Calculated properties

VPdNi₂Ge₂ (space group P4mm) was studied in SevenNet-0 (machine-learned potential) (remark: without LO-TO splitting), where its highest zone-center phonon equals 254 cm⁻¹.
SrCa₂Tl₂As₄ (space group C2/m) was studied in r2SCAN, where its volume equals 30 Å³ per atom.
Ge₂S₃ (space group R-3) (uniaxial [0001] strain of -2%) was studied in LDA, where its theoretical smallest direct gap equals 0.368 eV.
Within r2SCAN, Al2TeSSe (space group Cc) (on the lattice of Ga2TeSSe) (remark: without LO-TO splitting) is found to have a highest zone-center phonon of 463 cm⁻¹.
In the lab, C (Fd-3m) shows a band gap of 5.47 eV (diamond, 300 K). C (space group Fd-3m) was studied in LDA, where its theoretical band gap equals 4.1 eV.
Within Stillinger-Weber (force field), ordered Cd₀.₂₅Zn₀.₂₅Hg₀.₅S₀.₂₅Te₀.₇₅ (space group Amm2) ((001) in-plane biaxial strain of -2.4%) is found to have a lowest optical phonon at the zone centre (negative if imaginary) of 43.37 cm⁻¹.
Cd3MgS3Te (space group R3m) was studied in GW (G₀W₀@r²SCAN), where its theoretical band gap equals 2.3 eV.
Within HSE06, Ba₃Al₂Zn (space group P4/mmm) is found to have a density of states within about 0.2 eV of the Fermi level of 0.656 states/eV per atom, a shear modulus (Hill average) of 12.56 GPa, a Young's modulus (Hill average) of 31.64 GPa, an elastic constant C11 of 29.46 GPa, an elastic constant C12 of 20.94 GPa and an elastic constant C13 of 16.62 GPa.